{"formula": "MgZrAg", "sg": "P4/nmm", "case": "(001) face", "xc": "r2SCAN", "remark": "on (001), next to Mg", "r²SCAN co-adsorption energy of adjacent H2O fragments [eV]": -1.90}
{"formula": "MgAg4In", "sg": "C2/m", "case": "(100) face", "xc": "r2SCAN", "remark": "on (100), next to Ag and Mg", "r²SCAN co-adsorption energy of adjacent H2O fragments [eV]": -0.69}
{"formula": "Zr4Pd2N", "sg": "Fd-3m", "case": "(111) face", "xc": "r2SCAN", "remark": "on the Zr3N side of (111), O next to Zr, H to N", "r²SCAN co-adsorption energy of adjacent H2O fragments [eV]": -2.23}
{"formula": "NiTi6N4", "sg": "Cmcm", "case": "(130) surface", "xc": "r2SCAN", "remark": "on (130), O next to Ti, H to Ni and Ti", "r²SCAN co-adsorption energy of adjacent H2O fragments [eV]": -3.31}
{"formula": "MnFeGa", "sg": "Pnma", "case": "(210) face", "xc": "r2SCAN", "remark": "on (210), next to Fe and Mn", "r²SCAN co-adsorption energy of adjacent H2O fragments [eV]": -1.39}
{"formula": "CaMg3Al8", "sg": "P3m1", "case": "(0001) face", "xc": "r2SCAN", "remark": "on the Mg side of (0001), next to Al and Mg", "r²SCAN co-adsorption energy of adjacent H2O fragments [eV]": -1.50}
{"formula": "ScMn2Ga5", "sg": "I4/mmm", "case": "(114) surface", "xc": "r2SCAN", "remark": "on (114), next to Ga and Sc", "r²SCAN co-adsorption energy of adjacent H2O fragments [eV]": -1.07}
{"formula": "GdMgIn", "sg": "P-62m", "case": "(11-21) face", "xc": "r2SCAN", "remark": "on the MgIn side of (11−21), O next to Gd and Mg, H to Gd and In", "r²SCAN co-adsorption energy of adjacent H2O fragments [eV]": -2.60}
{"formula": "CsCl-type NiIn", "case": "(110) face", "xc": "r2SCAN", "remark": "on (110), O next to In and Ni, H to Ni", "r²SCAN co-adsorption energy of adjacent H2O fragments [eV]": -0.15}
{"formula": "Zr4TaAl3", "sg": "I4/mcm", "case": "(411) surface", "xc": "r2SCAN", "remark": "on (411), O next to Al and Zr, H to Ta and Zr", "r²SCAN co-adsorption energy of adjacent H2O fragments [eV]": -3.02}
{"formula": "NiPtGe2", "sg": "P21/m", "case": "(011) surface", "xc": "r2SCAN", "remark": "on (011), O next to Ge, H to Ni and Pt", "r²SCAN co-adsorption energy of adjacent H2O fragments [eV]": -0.57}
{"formula": "LaNi2Si2", "sg": "I4/mmm", "case": "(112) surface", "xc": "r2SCAN", "remark": "on (112), O next to La and Ni, H to Si", "r²SCAN co-adsorption energy of adjacent H2O fragments [eV]": -1.55}